1. In₄PbGe₃Te₄ [Pm, no. 6], +2.25% biaxial strain in (001), no Poisson relaxation: r2SCAN+D3(BJ) E_strain 8.184 meV atom⁻¹, mean in-plane normal stress in the tension-positive convention 1.721 GPa
2. ScGa3Al3N7 [Cm], -3% uniaxial strain along [010]: MACE-MPA-0 (machine-learned potential) E_strain 8.318 meV atom⁻¹, applied uniaxial stress (σ > 0 for tension) -7.825 GPa